Calculated properties

anatase TiO<sub>2</sub> (I4<sub>1</sub>/amd), Cr atom occupying a Ti lattice site, charge +2, spin 1, about Cs symmetry, nucleus: Ti with 6 O at 1.86 to 2.02 Å, 3.0 Å from the atom with the most spin, mean of 2 alike | HSE06 (remark: hardly checked against measurements for such a metal; a lower, rearranged state exists; the ground state is unsure) | principal ⁴⁷Ti hyperfine value (smallest in size) -2.94 MHz | principal ⁴⁷Ti hyperfine value (middle in size) -3.17 MHz | principal ⁴⁷Ti hyperfine value (largest in size) -4.09 MHz | core-polarization part of the isotropic ⁴⁷Ti hyperfine coupling 0.10 MHz